wurtzite GaN, antisite N on the Ga sublattice, charge 0, C3v symmetry, local vibrational mode: the 3rd highest of 4 found about its light atoms, 2-fold degenerate, in a phonon gap by DFT-r2SCAN (remark: its lab check passed, but had no case like this; the structure may be metastable in r2SCAN; further local modes may be missing; may depend on the cell's size and k-points) → ν_harm(¹⁵N) − ν_harm(¹⁴N) for isotopic substitution of the defect N -4.3 1/cm
beta-Si₃N₄, defect pair of a C atom occupying a Si lattice site and an interstitial H atom, charge -1, Cs symmetry, local vibrational mode: the 2nd highest of 4 found about its light atoms, a bend or wag of H across its bond to C by DFT-r2SCAN (remark: the defect has a further local mode, which wasn't calculated) → harmonic vibrational frequency shift on substituting ¹³C for the defect's ¹²C -1.8 1/cm, isotopic shift in harmonic frequency on replacing ¹⁴N with ¹⁵N at a site 1.48 Å from the defect's C -1.3 1/cm
monoclinic HfO₂ (P2₁/c, monoclinic), defect pair of a C atom occupying an O lattice site and a Lu atom occupying a Hf lattice site, charge +2, at a 3-fold site of O, C1 symmetry, local vibrational mode: the highest of 2, mainly a stretch of O-C by DFT-r2SCAN (remark: its lab check passed, but had no case like this) → harmonic vibrational frequency shift on substituting ¹³C for the defect's ¹²C -25.5 1/cm, change in harmonic vibrational frequency on ¹⁸O labelling of one ¹⁶O lying 1.37 Å from the C of the defect -20.1 1/cm
monoclinic ZrO₂, defect pair of a Nb atom occupying a Zr lattice site and a Si atom occupying a Zr lattice site, charge -1, C1 symmetry, local vibrational mode: the 2nd highest of 2, mainly a stretch of O-Si by DFT-r2SCAN (remark: its lab check passed, but had no case like this) → change in harmonic wavenumber when the defect's silicon-28 atom is replaced by silicon-30 -7.3 1/cm, change in harmonic vibrational frequency on ¹⁸O labelling of one ¹⁶O lying 1.65 Å from the Si of the defect -28.5 1/cm
InGaZnO4 (P2/m), interstitial N, Ga and Zn ordered in rows, charge +3, C1 symmetry, local vibrational mode: the highest of 3 found about its light atoms, mainly a stretch of O-N by DFT-r2SCAN (remark: its lab check passed, but had no case like this; further local modes may be missing) → ν_harm(¹⁵N) − ν_harm(¹⁴N) for isotopic substitution of the defect N -25.7 1/cm, change in harmonic vibrational frequency on ¹⁸O labelling of one ¹⁶O lying 1.25 Å from the N of the defect -28.3 1/cm
tetragonal HfSiO₄ (I4₁/amd, tetragonal), defect pair of antisite Si on the Hf sublattice and an interstitial H atom, charge -1, C1 symmetry, local vibrational mode: the highest of 4, mainly a stretch of Si-H by DFT-r2SCAN → H→D isotope shift of the defect's harmonic vibrational frequency -763.4 1/cm, harmonic isotopic frequency ratio ω_H/ω_D (D substituted for the H atom of the defect) 1.388, change in harmonic wavenumber when the defect's silicon-28 atom is replaced by silicon-30 -3.2 1/cm
Cu2O (Pn-3m), N on O's site, charge -1, Td symmetry, local vibrational mode: the only one, 3-fold degenerate by DFT-r2SCAN (remark: its lab check passed, but had no case like this) → ν_harm(¹⁵N) − ν_harm(¹⁴N) for isotopic substitution of the defect N -18.5 1/cm
Si-I, defect pair of a lattice vacancy and an interstitial F atom, charge -1, Cs symmetry, local vibrational mode: the only one, mainly a stretch of Si-F by DFT-r2SCAN (remark: the ground state's spin is unsure) → Δω_harm (²⁸Si→³⁰Si, one Si at 1.62 Å from defect F) -10.9 1/cm